Simulation summary

4H-SiC, Mn_Si center, 4H polytype, charge -1, spin 2, on the quasi-cubic site of Si, about Cs symmetry
functional: DD-PBE0 on HSE06 geometries
integrated spin density summed over all C sites: 0.06 electrons
integrated spin density summed over all Mn sites: 3.69 electrons
integrated spin density summed over all Si sites: 0.25 electrons